Relaxed structures from a DFT study of the reaction H2Se(g) → SeH* + H* (dissociative adsorption; SeH goes to the Ga atom and H to the As atom) at two bonded surface atoms (bare Ga and bare As) on clean GaAs(110)

They can include metastable forms and reference structures, such as a clean host or a free molecule. Learned potentials proposed many of the starting structures, and made any amorphous part.

A slab (As30Ga30H14Se), relaxed in r2SCAN+rVV10 with the first 24 atoms held:
75
Lattice="11.9806 0 0 0 11.2954 0 0 0 25" pbc="T T F"
H 0 0.529 6.033
H 3.994 0.529 6.033
H 7.987 0.529 6.033
H 1.997 3.73 6
H 5.99 3.73 6
H 9.984 3.73 6
H 0 6.176 6.033
H 3.994 6.176 6.033
H 7.987 6.176 6.033
H 1.997 9.378 6
H 5.99 9.378 6
H 9.984 9.378 6
As 0 1.412 7.282
As 3.994 1.412 7.282
As 7.987 1.412 7.282
Ga 1.997 2.824 7.282
Ga 5.99 2.824 7.282
Ga 9.984 2.824 7.282
As 0 7.06 7.282
As 3.994 7.06 7.282
As 7.987 7.06 7.282
Ga 1.997 8.472 7.282
Ga 5.99 8.472 7.282
Ga 9.984 8.472 7.282
Ga 0 5.57 9.24
Ga 3.998 5.569 9.238
Ga 7.983 5.569 9.238
Ga 0 11.223 9.243
Ga 3.992 11.224 9.245
Ga 7.989 11.224 9.245
As 1.998 4.161 9.294
As 5.99 4.154 9.295
As 9.983 4.161 9.294
As 1.996 9.81 9.291
As 5.99 9.813 9.29
As 9.985 9.81 9.291
As 0 1.318 11.268
As 3.993 1.316 11.272
As 7.988 1.316 11.271
Ga 1.998 2.739 11.264
Ga 5.99 2.735 11.268
Ga 9.982 2.739 11.264
As 0 6.959 11.267
As 3.995 6.966 11.259
As 7.986 6.966 11.259
Ga 1.995 8.382 11.254
Ga 5.99 8.392 11.257
Ga 9.985 8.382 11.254
As 2.003 9.825 13.241
As 5.991 9.842 13.246
As 9.978 9.825 13.241
As 5.991 4.142 13.257
As 2.002 4.167 13.268
As 9.979 4.167 13.267
Ga 0 5.58 13.325
Ga 4.012 5.576 13.304
Ga 7.969 5.576 13.304
Ga 0.001 11.237 13.327
Ga 3.993 11.266 13.353
Ga 7.989 11.266 13.353
Ga 2.004 2.325 14.835
Ga 9.977 2.325 14.835
Ga 1.964 8.007 14.81
Ga 5.99 8.017 14.804
Ga 10.017 8.007 14.81
Ga 5.99 2.504 15.064
As 3.985 6.833 15.444
As 7.996 6.834 15.444
As 0 1.141 15.483
As 3.995 1.148 15.497
As 7.986 1.148 15.497
As 0 6.787 15.494
H 4.942 4.969 16.685
H 7.038 4.971 16.683
Se 5.991 4.02 17.194

A slab (As30Ga30H14Se), relaxed in r2SCAN+rVV10 with the first 24 atoms held:
75
Lattice="11.9806 0 0 0 11.2954 0 0 0 25" pbc="T T F"
H 0 0.529 6.033
H 3.994 0.529 6.033
H 7.987 0.529 6.033
H 1.997 3.73 6
H 5.99 3.73 6
H 9.984 3.73 6
H 0 6.176 6.033
H 3.994 6.176 6.033
H 7.987 6.176 6.033
H 1.997 9.378 6
H 5.99 9.378 6
H 9.984 9.378 6
As 0 1.412 7.282
As 3.994 1.412 7.282
As 7.987 1.412 7.282
Ga 1.997 2.824 7.282
Ga 5.99 2.824 7.282
Ga 9.984 2.824 7.282
As 0 7.06 7.282
As 3.994 7.06 7.282
As 7.987 7.06 7.282
Ga 1.997 8.472 7.282
Ga 5.99 8.472 7.282
Ga 9.984 8.472 7.282
Ga 0 5.571 9.241
Ga 3.997 5.57 9.239
Ga 7.984 5.569 9.238
Ga 0 11.223 9.243
Ga 3.991 11.224 9.245
Ga 7.988 11.224 9.245
As 1.997 4.161 9.294
As 5.99 4.154 9.295
As 9.984 4.16 9.294
As 1.996 9.81 9.291
As 5.99 9.813 9.289
As 9.985 9.81 9.291
As 0.001 1.315 11.27
As 3.991 1.316 11.271
As 7.989 1.314 11.272
Ga 1.998 2.739 11.264
Ga 5.99 2.733 11.266
Ga 9.983 2.737 11.264
As 0.001 6.96 11.267
As 3.994 6.967 11.26
As 7.985 6.968 11.257
Ga 1.996 8.385 11.257
Ga 5.989 8.392 11.256
Ga 9.986 8.382 11.255
As 5.989 9.843 13.244
As 9.979 9.821 13.245
As 5.986 4.149 13.25
As 2.002 4.168 13.265
As 9.979 4.17 13.263
Ga 0.001 5.581 13.325
Ga 4.008 5.583 13.311
Ga 7.968 5.577 13.299
As 2.005 9.818 13.25
Ga 0.003 11.232 13.33
Ga 3.991 11.264 13.351
Ga 7.989 11.26 13.351
Ga 2.004 2.33 14.836
Ga 9.979 2.329 14.829
Ga 1.991 7.99 14.815
Ga 5.971 8.017 14.8
Ga 10.025 8.001 14.814
Ga 5.985 2.508 15.048
As 7.986 6.841 15.434
As -0.001 1.145 15.483
As 3.996 1.152 15.494
As 7.982 1.159 15.488
As 0.009 6.784 15.494
As 3.997 6.803 15.47
H 6.914 5.122 16.615
Se 5.947 4.099 17.179
H 7.048 3.35 17.807

A slab (As30Ga30H14Se), relaxed in r2SCAN+rVV10 with the first 24 atoms held:
75
Lattice="11.9806 0 0 0 11.2954 0 0 0 25" pbc="T T F"
H 0 0.529 6.033
H 3.994 0.529 6.033
H 7.987 0.529 6.033
H 1.997 3.73 6
H 5.99 3.73 6
H 9.984 3.73 6
H 0 6.176 6.033
H 3.994 6.176 6.033
H 7.987 6.176 6.033
H 1.997 9.378 6
H 5.99 9.378 6
H 9.984 9.378 6
As 0 1.412 7.282
As 3.994 1.412 7.282
As 7.987 1.412 7.282
Ga 1.997 2.824 7.282
Ga 5.99 2.824 7.282
Ga 9.984 2.824 7.282
As 0 7.06 7.282
As 3.994 7.06 7.282
As 7.987 7.06 7.282
Ga 1.997 8.472 7.282
Ga 5.99 8.472 7.282
Ga 9.984 8.472 7.282
Ga 0.001 5.571 9.241
Ga 3.997 5.571 9.24
Ga 7.984 5.571 9.24
Ga 0 11.222 9.242
Ga 3.993 11.223 9.245
Ga 7.988 11.223 9.244
As 1.998 4.16 9.293
As 5.99 4.156 9.293
As 9.983 4.162 9.293
As 1.996 9.81 9.291
As 5.99 9.812 9.291
As 9.985 9.81 9.291
As 3.992 1.315 11.273
As 7.987 1.314 11.27
As 11.979 1.315 11.269
Ga 1.997 2.736 11.262
Ga 5.989 2.734 11.263
Ga 9.982 2.737 11.26
As 0.003 6.962 11.266
As 3.995 6.966 11.263
As 7.987 6.969 11.26
Ga 1.999 8.387 11.258
Ga 5.989 8.393 11.261
Ga 9.987 8.383 11.254
As 5.991 4.157 13.242
As 2.004 9.826 13.25
As 9.98 9.812 13.25
As 2 4.171 13.258
As 9.98 4.171 13.258
Ga -0.001 5.585 13.325
Ga 4.005 5.586 13.318
Ga 7.972 5.585 13.31
As 5.989 9.832 13.257
Ga -0.001 11.23 13.328
Ga 7.992 11.247 13.34
Ga 3.996 11.263 13.354
Ga 2.003 2.339 14.828
Ga 9.988 2.33 14.818
Ga 1.98 7.994 14.809
Ga 5.976 7.997 14.814
Ga 9.987 7.983 14.816
Ga 6.009 2.492 15.008
As 0.005 1.146 15.481
As 7.995 1.148 15.479
As 4.004 1.174 15.495
As 3.979 6.807 15.473
As 7.975 6.802 15.468
As 11.977 6.791 15.487
Se 6.078 4.112 17.194
H 7.46 3.743 17.521
H 5.569 2.995 18.011
